First-principles data

At the LAK on r2SCAN geometries level, an O atom (bonded to 1 In, 1 Ga and 1 Zn; 3.30 Å from the defect) at interstitial H (charge -1; as a hydroxyl; nearest metals Ga at 2.4 Å, Zn at 2.6 Å, In at 2.8 Å, Ga at 3.1 Å and Zn at 3.3 Å) in InGaZnO4 with an amorphous structure (remark: such values missed their lab check; a learned potential made the glass; metals trap two of the electrons, and in HSE06 such forms are almost never as stable as charge +1; includes a lasting rearrangement of the glass) shows a ¹⁷O QCC (C_Q) of -4.31 MHz.